First-principles data

## Ge(SiH₃)₂(OH)-SiH₃ + NH₄⁺/F⁻ (aqueous Ge–Si cleavage, SiGe cluster model), adduct-free direct pathway, 1 M etchant as a preformed complex, 3 added explicit waters
r2SCAN-D4/SMD//B3LYP-D4 results
remark: this method missed its lab check; rough, as its top isn't a saddle; ωB97M-V's barriers for Ge and SiGe are far above those from measured etch rates
Gibbs energy barrier at 25 °C (largest rise from the reactants or any minimum reached first): 147.0 kJ/mol
log10 of the Eyring rate per bond in s⁻¹ (25 °C, 1 mol/L of preassociated etchant): -13.0

## Mg3CdTe4 (space group P-43m), Sb on Mg's site, an ordered alloy
HSE06 results
remark: spin-orbit coupling matters here, and is left out; a charge may not be stable; the host's gap may be too narrow
transition level above valence band (+2/+1): 0.29 eV
transition level below conduction band (+2/+1): 2.47 eV

## clean AlN(10-10) surface, C atom (in C9H24HfN3; bonded to 2 H, N and C; one of 3 alike) of reacted Hf(NEtMe)4 (split into C9H24HfN3 (on Al and N) and C3H8N (on Al)), at a coverage of 0.59/nm²
r2SCAN ΔSCF on r2SCAN+rVV10 geometries results
remark: its lab check passed, but had no case like this; other products may be lower
core-level C 1s binding energy (from the vacuum level of the adsorbate-free surface, calibrated to one measured line): 290.82 eV

## Al₃Sc (space group No. 221), Cu3Au-type structure, (110) biaxial tension, in-plane strains equal, out-of-plane direction relaxed
RPBE results
mean in-plane true stress (at 0.8% biaxial strain): 1.53 GPa
mean in-plane true stress (at 2% biaxial strain): 3.55 GPa
mean in-plane true stress (at 4% biaxial strain): 6.36 GPa
mean in-plane true stress (at 6% biaxial strain): 8.66 GPa
mean in-plane true stress (at 8% biaxial strain): 10.3 GPa
mean in-plane true stress (at 10% biaxial strain): 11.4 GPa

## amorphous InZnO_x (In/Zn = 2/1), O atom (bonded to 4 In; 2.88 Å from the defect) at an O vacancy holding one H (charge -1; as H on metal; the missing O was bonded to 2 In and 2 Zn; nearest metals Zn at 1.8 Å, In at 1.8 Å, Zn at 2.3 Å, In at 2.3 Å and Zn at 3.3 Å)
r2SCAN results
remark: such values missed their lab check; a learned potential made the glass; the structure isn't a minimum in HSE06; it may ionize in a larger cell; metals trap two of the electrons, and in HSE06 such forms are almost never as stable as charge +1
quadrupole coupling C_Q of ¹⁷O: 2.38 MHz
field-gradient asymmetry η: 0.22

## protolytic elimination of CH₃CHCH₂ from Rh(CH₂CHCH₂)(CO)₂ + PH₃ to form Rh(PH₂)(CO)₂ in the gas phase
ωB97X-D3(BJ) results
transition-state entropy at 298 K and 1 bar (relative to the separated reactants, singlet path, step 1 of 2): -155.4 J/(mol K)
zero-point contribution to the transition-state enthalpy (relative to the separated reactants, singlet path, step 1 of 2): 4.3 kJ/mol

## elementary step HCOOH* → HCOO* + H* on PF₃-covered Ir(111) with 2.9 preadsorbed PF₃ per nm², surface cell area 1.03 nm²
rev-vdW-DF2 results
O-H distance in the transition state (breaking bond): 1.53 Å
magnitude of the transition state's imaginary frequency (rigid slab): 316 cm-1
net Bader charge on the adsorbate in the transition state: -0.31 e
zero-point correction to the forward barrier: -0.16 eV

## amorphous In2O3, In atom (bonded to 5 O; to 6 O without the defect; 2.14 Å from the defect) at an O vacancy (charge +2; the missing O was bonded to 4 In; nearest metals In at 2.1 Å, In at 2.1 Å, In at 2.6 Å, In at 3.0 Å and In at 3.5 Å)
LAK on r2SCAN geometries results
remark: such values missed their lab check, which had only other elements; a learned potential made the glass
quadrupole coupling C_Q of ¹¹⁵In: 201 MHz

## reaction Sc(cyclo[C(CH2)CHCHCHCH])(MeCp)2* → Sc(MeCp)2* + cyclo[C(CH2)CHCHCHCH]* on Sc/Si-terminated ScSi(010) (axes c < a < b)
rev-vdW-DF2 results
Sc-C distance in the transition state (breaking bond): 3.78 Å
magnitude of the transition state's imaginary frequency (rigid slab): 94 cm-1
net Bader charge on the adsorbate in the transition state: -1.61 e
zero-point correction to the forward barrier: -0.14 eV

## amorphous InZnO_x (In/Zn = 5/1), O atom (bonded to 4 In; 2.89 Å from the defect) at an O vacancy holding one H (charge +1; as H on metal; the missing O was bonded to 3 In; nearest metals In at 1.9 Å, In at 2.0 Å, In at 2.1 Å, In at 3.6 Å and In at 3.7 Å)
LAK on r2SCAN geometries results
remark: such values missed their lab check; a learned potential made the glass
quadrupole coupling C_Q of ¹⁷O: 4.59 MHz

## Ni₂Si (space group No. 62), Co₂Si prototype, b < a < c setting, pure shear stress on (101) along [010], other strains free to relax
PBEsol results
true shear stress (at 17.5% shear strain): 8.44 GPa
true shear stress (at 21% shear strain): 8.05 GPa

## bare SnO₂(110) in the rutile structure, ordered monolayer of the phosphonic acid C6H2F5O3P (R-PO(OH)2 → RPO3H* + H*, R = pentafluorophenyl, H* on a surface anion), 1-molecule cell, 2.33 molecules/nm²
rev-vdW-DF2 results
remark: this kind of calculation missed its lab check; sensitive to the slab's thickness; protons moved, so the layer isn't quite the equation's product
monolayer thickness (from the uncoated surface's top atom to the molecules', not counting H): 6.0 Å

## monoclinic HfO₂ (space group No. 14), Sn_Hf-Sn_Hf associate, lowest-energy configuration for each charge state
HSE06 results
remark: its two charges lie on unlike sites or axes; not checked against measurements
transition level above the valence band top at a hydrostatic volume change of -1.5% (0/-2): 4.617 eV
transition level above the valence band top at a hydrostatic volume change of +1.5% (0/-2): 4.304 eV
transition level above the valence band top at -2% biaxial strain in the (001) plane (0/-2): 4.787 eV
transition level above the valence band top at +2% biaxial strain in the (001) plane (0/-2): 4.146 eV
transition level above the valence band top at -1% strain under uniaxial stress along [100] (0/-2): 4.542 eV
transition level above the valence band top at +1% strain under uniaxial stress along [100] (0/-2): 4.361 eV

## β-Si₃N₄(0001) surface with 6.0 NH₂/nm² and 6.0 NH/nm², reaction N-SiH2(NHtBu)* + H → N-SiH2* + tBuNH2 (ligand's removal by a hydrogen atom; following N-H* + SiH2(NHtBu)2 → N-SiH2(NHtBu)* + tBuNH2; the grafted Si is bonded to one NH of the surface), 1.50 nm² supercell
HSE06-D3(BJ)//r2SCAN+rVV10 with a ωB97M-V cluster correction results
remark: not checked against measurements
reaction energy (from the separated reactants to the separated products): 0.04 eV

## Ru₂Al₃ (space group No. 139), aluminum-site vanadium, lowest-energy inequivalent site, rich limits bounded by the elemental phases or spontaneous vacancy formation, competing compounds not considered
r2SCAN results
remark: not checked against measurements
solution energy (Ru-rich, V from bulk V): -0.92 eV
solution energy (Al-rich, V from bulk V): 0.35 eV

## amorphous GaZnO_x (Ga/Zn = 1/1), O atom (bonded to 2 Ga and 1 Zn at 1.84 to 2.07 Å), quenched sample no. 7, free of defects
HSE06 on r2SCAN geometries results
remark: such values missed their lab check; a learned potential made the glass
quadrupole coupling C_Q of ¹⁷O: 5.20 MHz